Calculated properties

DFT-PBEsol run on ordered AlP0.25As0.75 (space group Amm2) finished: lowest optical phonon at the zone centre (negative if imaginary) = 70.84 cm⁻¹
CHGNet 0.3.0 (machine-learned potential) run on Hf1 O4 V1 (space group P2_1) (remark: doubtful: it relaxed to a cell whose proportions differ from the given one's by over 8%) finished: lowest optical phonon at the zone centre (negative if imaginary) = 93.80 cm⁻¹